Ga3PAs2 (Cm) by DFT (PBEsol) -> length of lattice vector a 20.52 angstrom, unit-cell edge length b 3.950 angstrom, lattice parameter c 6.838 angstrom, density ρ 4.955 g/cm^3, average distance from each atom to its closest neighbor 2.400 angstrom
CdHgSe2 (P3m1), -0.5% biaxial strain in the (0001) plane by r2SCAN meta-GGA (remark: doubtful: the gap is so narrow that the bands may be crossed or inverted) -> calculated energy band gap 0.1 eV